{"formula": "Sc₂MoB₆", "sg": "P6/mmm", "xc": "DFT (PBEsol)", "density of states within about 0.2 eV of the Fermi energy [states/eV per atom]": 0.141, "Voigt–Reuss–Hill shear modulus [GPa]": 233.9, "aggregate Young's modulus Y (VRH) [GPa]": 530.9, "single-crystal elastic constant C11 [GPa]": 598.7, "single-crystal elastic constant C12 [GPa]": 49.81, "single-crystal elastic constant C13 [GPa]": 125.0}